DFT results

[HSE06 on r²SCAN geometries] hydrogen-terminated silicon (111) surface (one H per topmost atom) after replacing 5.2 hydrogen atoms per square nanometer with fluorine, recoil ejection of F from the surface, T = 0 K, cell area A = 1.15 nm², outward recoil ⊥ surface, outermost F bound to 1 surface Si (remark: the same calculation in r2SCAN missed its lab check on differences between elements' cohesive energies): frozen-atom removal energy (to take neutral F far away with every atom frozen) = 5.65 eV